Calculated properties

Within r2SCAN+rVV10, CsRbB2Cl8 (P-3) is found to have a calculated direct band gap of 6.46 eV.

Ca2LaIn3 (No. 65) was studied in DFT (r2SCAN), where its imaginary part of the dielectric constant due to interband transitions at 0.5 eV equals 65, its imaginary part of the dielectric constant due to interband transitions at 0.75 eV equals 34, its imaginary part of the dielectric constant due to interband transitions at 1 eV equals 27, its imaginary part of the dielectric constant due to interband transitions at 1.25 eV equals 25, its imaginary part of the dielectric constant due to interband transitions at 1.5 eV equals 24 and its imaginary part of the dielectric constant due to interband transitions at 2 eV equals 20.

Within DFT (r2SCAN), Co2RhGa3 (No. 123) is found to have an imaginary part of the dielectric constant due to interband transitions at 3 eV of 12 and an imaginary part of the dielectric constant due to interband transitions at 5 eV of 7.5.

TiTa2Nb (No. 216) was studied in DFT (r2SCAN), where its magnetic moment equals 0.31 μB/atom.